formula	symmetry	system	functional	remark	result
hydrolysis of the Ge–O bond of Ge(OH)F2-OSiH3 (a cluster model of SiGe oxide) in aqueous solution	-	alternative associative route rather than the lowest found, in neat water with 3 additional explicit waters	r2SCAN-D4/SMD//B3LYP-D4	this method missed its lab check; rough, as a constrained structure stands in for a saddle	overall free-energy barrier ΔG‡ (25 °C, largest climb from the reactants or any earlier minimum) 37.3 kJ/mol
HfZrO4	Pc	F on O's site next to Ga on Hf's site, polar orthorhombic phase, Hf and Zr in alternate (001) planes, charge +1, spin 1/2, on the O site with 2 Hf and 1 Zr at a mean 2.11 Å, about C1 symmetry, nucleus: O with 2 Hf at 2.01 to 2.21 Å and 1 Zr at 2.16 Å, 2.68 Å from the atom with the most spin	HSE06	a lower, rearranged state exists	isotropic hyperfine parameter a for ¹⁷O -7.78 MHz; ¹⁷O anisotropic hfi parameter (A∥ − a)/2 -8.28 MHz; ¹⁷O quadrupolar coupling constant CQ 1.82 MHz; asymmetry parameter η 0.52; site spin magnetisation (Voronoi-cell integration) 0.045 electrons; integrated s spin density inside the atomic PAW sphere 0.001 electrons
a shorted capacitor of tetragonal (P4mm) BaTiO3 (001) between Pt(001) electrodes	-	17 cation planes thick, ending in BaO, fcc Pt strained to fit the film, abrupt single-domain model, with Ca in place of all the outermost cations at its top interface, polarized away from the top interface, reached by spontaneous reversal from the opposite polarity	r2SCAN+rVV10	not checked against measurements	shift of the top interface's electron barrier from the stoichiometric interface's (with the stoichiometric capacitor polarized the opposite way) -0.13 eV
reaction 11 HfCpCl3(g) + 1/2 Si2Cl6(g) → Hf2Si(s) + 9 HfCl4(g) + 55/2 C2H2(g)	-	-	optB88-vdW//rev-vdW-DF2	this method missed its lab check, putting depositions too far uphill	ΔE_elec of reaction 67.60 eV; free energy of reaction, ΔGr, at 200 °C and a partial pressure of 1 bar for each gas 45.02 eV; free energy of reaction, ΔGr, at 300 °C and a partial pressure of 1 bar for each gas 40.89 eV; free energy of reaction, ΔGr, at 400 °C and a partial pressure of 1 bar for each gas 36.74 eV